DFT results

PtW₈ (space group I4/mmm, #139) by PET-MAD-S 1.6 (machine-learned potential) → elastic stiffness coefficient c44 131.0 GPa, νH 0.311, vL (polycrystal) 4.556 km/s, speed of sound (shear waves, polycrystal) 2.386 km/s, elastic Debye temperature θD 316.2 K
CrSI (space group Pmmn, #59) by HSE12 → highest spin moment of any atom 3.096 Bohr magnetons
MnBO₃ (space group R3̄c, #167) by HSEsol → magnetic moment per atom 0.8 Bohr magnetons per atom
YMg₂SbO₆ (space group R3, #146) by DFT-PBEsol → calculated band gap Eg 3.4 eV
CaGeS₂ (space group Fd3̄m, #227) by vdW-DF3-opt2 → bulk modulus 64 GPa
Gd2CN2O2 (space group P-3m1), +1.5% biaxial strain in the (0001) plane by DFT-r2SCAN → direction-averaged hole mass mh (harmonic mean) 3.117 m₀, highest spin moment of any atom 6.921 Bohr magnetons, E_strain 4.030 meV atom⁻¹, average of the two in-plane principal stresses (tension taken as positive) 2.892 GPa
Al₄Ir₂Fe (space group I4/mmm, #139) by WC → density of states within about 0.2 eV of the Fermi energy 0.289 states/eV per atom
SnIn₂Cu₆Sb (space group Pmm2, #25) by DFT-r2SCAN → density of states within about 0.2 eV of the Fermi energy 0.294 states/eV per atom
Na4MgSi2Se6 (space group C2), -2% uniaxial strain along [100] by DFT-r2SCAN → V/N 23 A^3/atom
AlFeMn₂ (space group Fm3̄m, #225) by PET-OMat-S (machine-learned potential) (remark: not the ground state; without LO-TO splitting) → highest phonon wavenumber at q = 0 (without LO–TO splitting) 365 cm⁻¹
PbBa₂SrTe₄ (space group P2/m, #10) by DFT-PBEsol → average of the 6 shortest interatomic distances from the Ba site 3.439 angstrom
Al₅N₃PBi (space group R3m, #160) by DFT-r2SCAN → density of states within about 0.2 eV of the Fermi energy 0.162 states/eV per atom
Y2N3 (space group P-3m1) by DFT-r2SCAN → density of states within about 0.2 eV of the Fermi energy 1.221 states/eV per atom
Al₄Ta₃ (space group I4/mmm, #139) by PET-OMAD-S (machine-learned potential) (remark: without LO-TO splitting) → highest phonon wavenumber at q = 0 (without LO–TO splitting) 320 cm⁻¹
Ga₂CdRh₂La₃ (space group Amm2, #38) by DFT-HSE06 → density of states within about 0.2 eV of the Fermi energy 0.557 states/eV per atom
Zr2NiSi2 (space group Immm) by DFT-PBEsol → V/N 16 A^3/atom